Task: estimate the r²SCAN+rVV10 result for a gain peak (mostly the O-H stretch of OH bonded to Al and Hf) in the infrared difference spectrum (after less before, reacting groups only, field normal to the surface, 20 cm-1 line width) of the step O-H* + HfCl4 → O-HfCl3* + HCl on hydroxylated alpha-Al₂O₃ (11̄02) carrying 4.1 × 10¹⁴ terminal and 4.1 × 10¹⁴ bridging OH per cm² (simulation cell of 1.2 nm²) (remark: such values missed their lab check in r2SCAN+rVV10; the product may have lower forms).
Answer: harmonic frequency 3799 1/cm

Q: What does r²SCAN+rVV10 give for the band of the O-H stretch of OH bonded to three La (one mode per cell) at the reacting site after the step O-H* + HfCl4 → O-HfCl3* + HCl on hydroxylated hexagonal La₂O₃(0001) surface with 10.0 OH/nm² (simulation cell of 1.2 nm²) (remark: such values missed their lab check in r2SCAN+rVV10; one of several forms of this termination; the product may have lower forms)?
A: The harmonic frequency is 3763 1/cm, the anharmonic vibrational frequency in the Morse approximation is 3572 1/cm and the harmonic wavenumber after deuteration (H → D) is 2740 1/cm.

Task: estimate the r²SCAN+rVV10 result for the band of the wag of CH2 bonded to C and Mo (mixed with the rock of CH3 bonded to C; one mode per cell) at the reacting site after the step O-MoCl4* + BEt3 → O-MoEtCl3* + BEt2Cl (earlier: MoCl5 binds at O-H and loses Cl as HCl) on SiO₂(101) (α-cristobalite, 4.9 single silanols/nm²) (simulation cell of 1.6 nm²) (remark: such values missed their lab check in r2SCAN+rVV10; the product may have lower forms).
Answer: harmonic frequency 1150 1/cm and harmonic wavenumber after deuteration (H → D) 931 1/cm

Q: What does r²SCAN+rVV10 give for the band of the bend of OH bonded to two Ir (mixed with the skeletal bend at CH bonded to two C and Ru; the lower in wavenumber of 2 such; one mode per cell) at the reacting site after the step Ru(EtCp)2 → C14H17Ru* + H* (Ru(EtCp)2 dissociates at a C-H bond of an ethyl's CH3) on (2×2)-O/Ir(111), 0.25 ML in fcc hollow sites (simulation cell of 1.0 nm²) (remark: such values missed their lab check in r2SCAN+rVV10; the product may have lower forms)?
A: The harmonic frequency is 601 1/cm and the harmonic wavenumber after deuteration (H → D) is 459 1/cm.

Task: estimate the PBEsol at r²SCAN's lattice result for the Mg(Ga)-Fᵢ complex in α-GaN (charge 0, Cs symmetry, local vibrational mode: the 2nd highest of 6, mostly of atoms other than the defect's F and Mg) (remark: may lie within the host's longitudinal optical band).
Answer: harmonic vibrational frequency 741 1/cm

Q: What does RPBE at r²SCAN's lattice give for Si on Ga's site next to Ti on Ga's site in beta-Ga2O3 in C2/m (charge +1, at a 4-fold site of Ga and a 6-fold site of Ga, Cs symmetry, local vibrational mode: the 3rd highest of 4) (remark: its lab check passed, but had no case like this)?
A: The harmonic vibrational frequency is 845 1/cm.

Task: estimate the PBEsol result for the band of the rock of CH3 bonded to C (the 2nd highest in wavenumber of 3 such; one mode per cell) at the reacting site after the step AlMe2(OiPr) → AlMe(OiPr)* + Me* on bare molybdenum (110) substrate (simulation cell of 1.1 nm²) (remark: such values missed their lab check in r2SCAN+rVV10; the product may have lower forms).
Answer: harmonic frequency 1064 1/cm

Task: estimate the HSE06 at r²SCAN's lattice result for the C(O)-Ca(Zr) complex in monoclinic ZrO₂ in P2₁/c (charge +4, at a 3-fold site of O, C1 symmetry, local vibrational mode: the 3rd highest of 4, mostly of atoms other than the defect's C) (remark: its lab check passed, but had no case like this).
Answer: harmonic vibrational frequency 1134 1/cm

Task: estimate the RPBE at r²SCAN's lattice result for the B(Mg)-F(O) complex in periclase (MgO) (charge -1, C1 but nearly Cs symmetry, local vibrational mode: the only one, mainly a stretch of O-B) (remark: its lab check passed, but had no case like this).
Answer: harmonic vibrational frequency 967 1/cm

Q: What does PBEsol give for the band of the bend of OH bonded to three Y (the lower in wavenumber of 2 such; one mode per cell) at the reacting site after the step O-H* + MoO2Cl2 → O-MoO2Cl* + HCl on hydroxylated bixbyite Y2O3(111), with 3.1 bridging OH per nm² (1.9 nm² cell) (remark: such values missed their lab check in r2SCAN+rVV10; the product may have lower forms)?
A: The harmonic frequency is 470 1/cm.

Task: estimate the rev-vdW-DF2 result for the band of the bend of SiH bonded to Ge and two Si (2 modes per cell) beside the reacting site before the step PH3(g) → PH2* + H* (at two bonded surface atoms (bare Ge and bare Ge)) on Si(110) covered with hydrogen except at the reacting site (simulation cell of 1.3 nm²).
Answer: ω_harm (intensity-weighted mean) 590 1/cm

Task: estimate the PBEsol result for the band of the bend of OH bonded to Ga and In (mixed with the antisymmetric deformation of SiH3 bonded to O; the higher in wavenumber of 2 such; 2 modes per cell) at the reacting site before the step O-H* + O-SiH3* → (O)2SiH2* + H2 (earlier: SiH3(NiPr2) binds at O-H and loses NiPr2 as HNiPr2) on amorphous InGaZnO4 with 6.9 OH per nm² (1.2 nm² cell) (remark: such values missed their lab check in r2SCAN+rVV10; one small patch, and a learned potential made the glass).
Answer: ω_harm (intensity-weighted mean) 941 1/cm